First-principles data

We ran RPBE//rev-vdW-DF2 on the decomposition of surface-bound Ru(CH2CHCHCH2)(CO)3 to surface-bound Ru(CH2CHCHCH)(CO)3 and H on Ru(0001) already carrying 10.1 H adatoms per nm² (surface cell area 1.59 nm²) (remark: the search may have missed a lower arrangement of the layer) and found that its transition-state energy referenced to the vapour-phase reactant is -0.14 eV and its ETS(covered) − ETS(clean), both relative to the gas phase is 1.13 eV.
When the reaction Mo(PhMe)2* → Mo(PhMe)* + PhMe* on Mo(110) precovered with 9.1 NH per nm² (surface cell area 1.75 nm²) is calculated with r2SCAN+rVV10//rev-vdW-DF2 (remark: the same calculation in rev-vdW-DF2 missed its lab check on clean surfaces' barriers; the layer has a lower arrangement that the search missed; the path may rise further; any barrier to entering the layer is left out; only an estimate, as no saddle converged), the transition-state energy referenced to the vapour-phase reactant is -0.54 eV.